First-principles data

hydroxylated α-cristobalite SiO₂(101) with 4.9 single silanols per nm², reaction O-SiMe3* + SiH(NMe2)3 → O-SiH(NMe2)2* + SiMe3(NMe2) (inhibitor's displacement; following O-H* + SiMe3(NMe2) → O-SiMe3* + HNMe2; the grafted Si is bonded to one O of the surface), 1.63 nm² supercell | r²SCAN+rVV10 | Bader charge of the reacting O atom at the transition state -1.65 e | Bader charge of the reacting N atom at the transition state -1.56 e
amorphous HfO₂ with 6.7 OH per 100 Å² of surface, reaction O-[C4H12NSi]* + HfCp2Me2 → O-Hf(C5H5)2Me* + [C4H12NSi]Me (HfCp2Me2 = bis(cyclopentadienyl)dimethylhafnium) at a full inhibitor layer of bis(dimethylamino)dimethylsilane (bound by SiMe2(NMe2)2 + H* → SiC4H12N* + C2H7N; 1.7 per nm²), less one molecule per cell,, surface cell area 1.19 nm² | r²SCAN+rVV10 (remark: an unconfirmed saddle; one patch of a glass that a learned potential made; other bonds change too) | Bader charge of the reacting O atom at the transition state -1.54 e | Bader charge of the reacting Si atom at the transition state 2.97 e | Bader charge of the reacting Hf atom at the transition state 2.21 e | Bader charge of the reacting C atom at the transition state -0.54 e